Computed values

| formula | case | functional | remark | result |
|---|---|---|---|---|
| clean Co(0001) | ordered monolayer of the thiol C12H23F3S (R-SH → RS* + ½ H2, R = 12,12,12-trifluorododecyl) | rev-vdW-DF2 | not checked against measurements; a small difference, which magnifies errors | ΔE_rxn per additional molecule for a coverage change from 3.17 to 3.81 nm⁻² (exothermic if negative) -1.9 eV; ΔE_rxn per additional molecule for a coverage change from 3.81 to 4.76 nm⁻² (exothermic if negative) -2.9 eV |
| clean W(110) | ordered monolayer of the alkyne C8H6 (R-C≡CH → RCC* + ½ H2, R = phenyl) | optB88-vdW on rev-vdW-DF2 geometries | not checked against measurements; a small difference, which magnifies errors | ΔE_rxn per additional molecule for a coverage change from 3.54 to 4.04 nm⁻² (exothermic if negative) -3.5 eV; ΔE_rxn per additional molecule for a coverage change from 4.04 to 4.72 nm⁻² (exothermic if negative) -3.5 eV |